Calculated properties

r2SCAN+rVV10 run on Pd on free-standing 1L h-BN with a V_B whose 3 under-coordinated rim atoms are replaced by O, adsorbed state, 71-atom supercell of the sheet finished: HOMO energy referenced to vacuum at the atom-bearing face = -4.68 eV, bottom empty electronic level, measured from the vacuum level on the side where the atom sits = -2.42 eV